DFT results

formula & space group & case & functional & remark & result \\
\hline
Sc6RuSe2 & P-62m & - & r²SCAN+rVV10 & - & density of states within about 0.4 eV of the Fermi level 0.896 states/eV per atom \\
W3Si5C8 & Cm & - & r²SCAN+SOC & - & density of states within about 0.4 eV of the Fermi level 0.195 states/eV per atom \\
tetragonal AlMo$_4$Nb$_5$ & P4/mmm & neutral interstitial C atom, calculated in a cell of 40 atoms & r²SCAN+SOC & - & density of states within about 0.4 eV of the Fermi level 0.648 states/eV per atom \\
monoclinic Al$_4$GaAs$_2$Sb$_3$(010) & Cm & 6.3 Å thin film & r²SCAN+rVV10 & - & calculated band gap 0.39 eV \\
LiBi3O4At2 & Amm2 & (110) surface, 5.9 Å film & HSE06 & - & electron affinity 3.01 eV \\
AlCa$_2$Si & - & slab cut parallel to the (010) plane, slab thickness of about 11 Å, indexed in the ordered cell, Ca atoms nearest the surface replaced with Sr & r2SCAN & - & work function 3.12 eV \\
hexagonal MoTiSi(10$\bar{1}$0) & P$\bar{6}$2m & 17.8 Å thin film & HSE12s & - & work function 4.31 eV \\
orthorhombic CdPb$_2$Se$_3$ & Immm & - & PBEsol & - & bulk modulus 58 GPa \\
monoclinic ZnCd$_4$S$_3$Se$_2$ & Cm & - & PET-MAD-S 1.6 (machine-learned potential) & - & formation energy -0.82 eV/atom \\
FeAl & Pm-3m & Hg substituting for Al, 25% Hg & AM05 & doubtful: the result may owe much to the strain of another method's geometry & density of states within about 0.4 eV of the Fermi level 1.308 states/eV per atom; spin polarisation near the Fermi level -52.13 %; net spin moment of the cell 5.993 μB; largest spin moment on one atom 1.618 μB \\
monoclinic Al$_3$Ga$_5$As$_7$Sb & Pm & In on the Al site (site 1 of 3), substituted fraction x = 1/6 & r2SCAN & - & lattice constant a 7.055 Å; lattice constant b 4.072 Å; lattice constant c 13.49 Å; mean distance from the doped site to its 4 nearest neighbours 2.598 Å; change in volume per atom 1.407 % \\
tetragonal Ni$_2$PdFeMn$_2$ & P4mm & - & PBEsol & - & formation energy 0.03 eV/atom \\